{"compound": "YIn2AlO6", "space_group": "R3", "method": "r²SCAN", "formation energy from the elements [eV/atom]": -2.64}
{"compound": "HgZn2Te3", "space_group": "No. 186", "method": "PBE", "formation energy from the elements [eV/atom]": -0.45}